With transition-state theory on rev-vdW-DF2//r²SCAN+rVV10, we obtain for the reaction [C4H9S]* + Hf(NMe2)4 → NMe2* + [C4H9S]Hf(NMe2)3 (Hf(NMe2)4 = tetrakis(dimethylamido)hafnium) at a full inhibitor layer of butanethiol (bound by BuSH → C4H9S* + ½ H2; 6.1 per nm²) on bare Cu(111) slab (supercell area 1.48 nm², p_gas = 10 Pa) (remark: not checked against measurements; a surface atom is drawn up, over an unknown barrier; an inhibitor lifts off the surface, over an unknown barrier; from a constrained structure, not a true saddle; includes a rearrangement of the surface; the top may be a constrained point on the way into the layer; with estimated vibrations) an Arrhenius activation energy for reaction from the adsorbed state (250 °C) of 2.98 eV, a log k (base 10, k in s⁻¹) for the surface reaction from the adsorbed state at 250 °C of -18.8 and a log10 of the reaction probability per impingement at T = 250 °C of -34.7.
Calculations on the reaction Mo(PhEt)2 → C16H19Mo* + H* (by C-H scission; Mo(PhEt)2 = bis(ethylbenzene)molybdenum) at a full inhibitor layer of 3-hexyne (bound by hexyne → C6H9* + ½ H2; 3.3 per nm²), less one molecule per cell, on bare Mo(110) slab (supercell area 1.54 nm², p_gas = 10 Pa) with transition-state theory on optB88-vdW//r²SCAN+rVV10 (remark: not checked against measurements; with estimated vibrations) yield an Arrhenius activation energy for reaction from the adsorbed state (250 °C) of 0.61 eV, a log k (base 10, k in s⁻¹) for the surface reaction from the adsorbed state at 250 °C of 6.6 and a lg(k_rev/s⁻¹), T = 250 °C of 2.9.
Calculations on the reaction IMe → C5H7N2* + H* (by C-H scission; IMe = 1,3-dimethylimidazol-2-ylidene) on bare Ru(0001) slab (supercell area 1.01 nm², p_gas = 10 Pa) with transition-state theory on r²SCAN+rVV10 (remark: this method missed its lab check on sticking probabilities) yield an Arrhenius activation energy for reaction from the adsorbed state (250 °C) of 0.66 eV, a log10 of the attempt frequency for reaction from the adsorbed state in s⁻¹ at 250 °C of 14.3, a log k (base 10, k in s⁻¹) for the surface reaction from the adsorbed state at 250 °C of 8.0, a lg(k_rev/s⁻¹), T = 250 °C of 4.0 and a log10 of the reaction probability per impingement at T = 250 °C of 0.0.
With transition-state theory on HSE06-D3(BJ)//r²SCAN+rVV10, we obtain for the reaction Mo(PhEt)2 → Mo(PhEt)* + PhEt (with further changes of bonds; Mo(PhEt)2 = bis(ethylbenzene)molybdenum) on Si(100) (2×1) reconstructed surface with every dimer atom capped by one H (supercell area 1.18 nm², p_gas = 10 Pa) (remark: r2SCAN+rVV10 missed its lab check on sticking probabilities; a lower path may exist; an electron probably moves on adsorption; crowded by its periodic images; from a constrained structure, not a true saddle; with estimated vibrations) an Arrhenius activation energy for reaction from the adsorbed state (250 °C) of 2.20 eV and a log k (base 10, k in s⁻¹) for the surface reaction from the adsorbed state at 250 °C of -8.9.
With transition-state theory on optB88-vdW//r²SCAN+rVV10, we obtain for the reaction O-H* + HfCl4 → O-HfCl3* + HCl at a full inhibitor layer of (dimethylamino)trimethylsilane (bound by SiMe3(NMe2) + H* → SiC3H9* + C2H7N; 2.8 per nm²), less one molecule per cell, on amorphous SiO2 with 4.1 OH/nm² (supercell area 1.45 nm², p_gas = 10 Pa) (remark: not checked against measurements; one patch of a glass that a learned potential made; the slab has a lower form; with estimated vibrations) an Arrhenius activation energy for reaction from the adsorbed state (250 °C) of 0.61 eV, a log k (base 10, k in s⁻¹) for the surface reaction from the adsorbed state at 250 °C of 7.2, a lg(k_rev/s⁻¹), T = 250 °C of 10.7, a −k_B d ln k_des/d(1/T) of the gaseous product at 250 °C of 0.38 eV, a log10[k_des(product) (s⁻¹)] at 250 °C of 11.9 and a log10 of the reaction probability per impingement at T = 250 °C of -1.0.
With transition-state theory on ωB97M-V//r²SCAN+rVV10, we obtain for the reaction O-H* + Si(nPr)(OMe)3 → O-Si(nPr)(OMe)2* + MeOH (Si(nPr)(OMe)3 = trimethoxy(propyl)silane) on amorphous HfO2 with 6.7 OH/nm² (supercell area 1.19 nm², p_gas = 10 Pa) (remark: r2SCAN+rVV10 missed its lab check on sticking probabilities; one patch of a glass that a learned potential made) an Arrhenius activation energy for reaction from the adsorbed state (250 °C) of 0.88 eV, a log k (base 10, k in s⁻¹) for the surface reaction from the adsorbed state at 250 °C of 2.4 and a log10 of the reaction probability per impingement at T = 250 °C of -3.3.
With transition-state theory on rev-vdW-DF2//r²SCAN+rVV10, we obtain for the reaction WF6 → WF5* + F* at a full inhibitor layer of acetic acid (bound by AcOH + NH2* → C2H3O2* + NH3; 4.3 per nm²) on a-Si3N4 surface bearing 4.3 NH2 groups and 4.3 NH groups per nm² (supercell area 1.16 nm², p_gas = 10 Pa) (remark: not checked against measurements; its edge-sharing tetrahedra may be unusually reactive; one patch of a glass that a learned potential made; the slab has a lower form; with estimated vibrations) an Arrhenius activation energy for reaction from the adsorbed state (400 °C) of 0.40 eV, a log k (base 10, k in s⁻¹) for the surface reaction from the adsorbed state at 400 °C of 8.8, a lg(k_rev/s⁻¹), T = 400 °C of 7.6 and a log10(r_fwd / s⁻¹) per site at 400 °C, reverse reaction neglected of -0.9.
With transition-state theory on optB88-vdW//r²SCAN+rVV10, we obtain for the reaction [C5H7O2]* + HfCpCl3 → Cl* + [C5H7O2]Hf(C5H5)Cl2* (HfCpCl3 = trichloro(cyclopentadienyl)hafnium) at a full inhibitor layer of acetylacetone (enol) (bound by Hacac → C5H7O2* + ½ H2; 2.7 per nm²) on bare W(110) slab (supercell area 1.48 nm², p_gas = 10 Pa) (remark: not checked against measurements; from a constrained structure, not a true saddle; with estimated vibrations) an Arrhenius activation energy for reaction from the adsorbed state (250 °C) of 1.96 eV, a log k (base 10, k in s⁻¹) for the surface reaction from the adsorbed state at 250 °C of -6.7, a lg(k_rev/s⁻¹), T = 250 °C of 1.0 and a log10(r_fwd / s⁻¹) per site at 250 °C, reverse reaction neglected of -15.1.
Calculations on the reaction W(CO)6 → W(CO)5* + CO* on pristine TiN(100) (supercell area 1.16 nm², p_gas = 10 Pa) with transition-state theory on optB88-vdW//r²SCAN+rVV10 (remark: r2SCAN+rVV10 missed its lab check on sticking probabilities) yield an Arrhenius activation energy for reaction from the adsorbed state (250 °C) of 0.51 eV, a log k (base 10, k in s⁻¹) for the surface reaction from the adsorbed state at 250 °C of 8.8, a lg(k_rev/s⁻¹), T = 250 °C of 7.7 and a log10(r_fwd / s⁻¹) per site at 250 °C, reverse reaction neglected of 4.1.
With transition-state theory on HSE06-D3(BJ)//r²SCAN+rVV10, we obtain for the reaction O-H* + SiMe2(nOct)(NMe2) → O-SiMe2(nOct)* + HNMe2 (SiMe2(nOct)(NMe2) = (dimethylamino)dimethyl(octyl)silane) on amorphous Al2O3 with 7.2 OH per nm² (2.22 nm² cell, gas at 10 Pa) (remark: r2SCAN+rVV10 missed its lab check on sticking probabilities; a lower path may exist; crowded by its periodic images; one patch of a glass that a learned potential made; the slab has a lower form) an Arrhenius activation energy for reaction from the adsorbed state (250 °C) of 1.17 eV and a log k (base 10, k in s⁻¹) for the surface reaction from the adsorbed state at 250 °C of 1.8.
With transition-state theory on r²SCAN+rVV10, we obtain for the reaction Ru(dmbd)(CO)2* + H2 → Ru(dmbd)(CO)2(H2) (which leaves the surface) on amorphous TiO2 surface with OH groups at a density of 4.1 nm⁻², following the adsorption step Ru(DMBD)(CO)3 → Ru(DMBD)(CO)2* + CO (supercell area 1.46 nm², p_gas = 10 Pa) (remark: not checked against measurements; one patch of a glass that a learned potential made) an Arrhenius activation energy for reaction from the adsorbed state (250 °C) of 0.63 eV, a log10 of the attempt frequency for reaction from the adsorbed state in s⁻¹ at 250 °C of 12.9, a log k (base 10, k in s⁻¹) for the surface reaction from the adsorbed state at 250 °C of 6.8, a lg(k_rev/s⁻¹), T = 250 °C of 8.8, a −k_B d ln k_des/d(1/T) of the gaseous product at 250 °C of 0.68 eV and a log10(ν_des / s⁻¹) of the gaseous product at 250 °C of 18.0.
With transition-state theory on HSE06-D3(BJ)//r²SCAN+rVV10, we obtain for the reaction O-H* + Hf(OtBu)4 → O-Hf(OtBu)3* + tBuOH (Hf(OtBu)4 = tetrakis(tert-butoxo)hafnium) on amorphous Ta2O5 with 4.7 OH/nm² (supercell area 1.27 nm², p_gas = 10 Pa) (remark: r2SCAN+rVV10 missed its lab check on sticking probabilities; a higher saddle may lie on the way; a lower path may exist; crowded by its periodic images; one patch of a glass that a learned potential made; the slab has a lower form) an Arrhenius activation energy for reaction from the adsorbed state (250 °C) of 0.09 eV, a log k (base 10, k in s⁻¹) for the surface reaction from the adsorbed state at 250 °C of 11.0, a lg(k_rev/s⁻¹), T = 250 °C of 12.7 and a log10 of the reaction probability per impingement at T = 250 °C of 0.0.
Calculations on the reaction N-H* + Ru(EtCp)(NC4H4) → N-Ru(EtCp)* + pyrrole (Ru(EtCp)(NC4H4) = (ethylcyclopentadienyl)(pyrrolyl)ruthenium) on AlN(0001) surface terminated by NH2 on three quarters of the top Al and by NH3 on the remaining quarter (supercell area 1.00 nm², p_gas = 10 Pa) with transition-state theory on optB88-vdW//r²SCAN+rVV10 (remark: r2SCAN+rVV10 missed its lab check on sticking probabilities; a higher saddle may lie on the way; other bonds change too; the polar slab has an unscreened field) yield an Arrhenius activation energy for reaction from the adsorbed state (250 °C) of 2.05 eV, a log k (base 10, k in s⁻¹) for the surface reaction from the adsorbed state at 250 °C of -6.1, a lg(k_rev/s⁻¹), T = 250 °C of 5.6 and a log10 of the reaction probability per impingement at T = 250 °C of -15.7.